Calculated properties

Within DFT (r2SCAN), monoclinic Ba2Ca4Se5S (C2, monoclinic) (remark: doubtful) is found to have an electron effective mass of 0.41 m_e. Within hybrid DFT (HSE06), trigonal FrKAg2Te2 (P-3m1, trigonal) is found to have a unit-cell parameter a of 4.837 Å, a c of 10.64 Å, a density ρ of 5.647 g/cm³ and an average nearest-neighbor distance of 3.145 Å. Within DFT (r2SCAN), orthorhombic WPt2Cu (Pmmm, orthorhombic) is found to have a density ρ of 18.35 g/cm³, an average nearest-neighbor distance of 2.706 Å, a unit-cell parameter a of 2.753 Å, a unit-cell edge length b of 3.870 Å, a c of 5.415 Å and an average distance from the Pt site to its 12 nearest neighbors of 2.732 Å. rhombohedral In3As2 (R-3m, rhombohedral) was studied in DFT-PBEsol, where its bulk elastic modulus equals 58 GPa. Within DFT-PBEsol, cubic Mn6Zn2CN (Fm-3m, cubic) (remark: doubtful: two programs disagree under PBEsol) is found to have an atomic volume of 10.5 Å³ per atom. monoclinic InBiS (P21/m, monoclinic) was studied in DFT (LDA), where its DOS near EF (about ±0.2 eV) equals 0.160 states/eV per atom. cubic SiAsN (P213, cubic) was studied in DFT (r2SCAN), where its density ρ equals 5.346 g/cm³, its average nearest-neighbor distance equals 1.963 Å, its unit-cell parameter a equals 5.258 Å, its average N nearest-neighbor distance equals 1.912 Å and its average As nearest-neighbor distance equals 1.912 Å. Within DFT (r2SCAN), monoclinic SrPb5Se6 (C2/m, monoclinic) is found to have an enthalpy of formation of -0.96 eV/atom.